Calculated properties

MnFeSi2O6 (010) surface [C2/c, monoclinic], top layer half a plane of Fe, then 2 O, from the bulk band edges; HSE06; E_vac − E_VBM 6.15 eV
BaP2O6 (001) surface [P21/c, monoclinic], top layer O, then P, from the bulk band edges; r2SCAN; E_vac − E_VBM 8.87 eV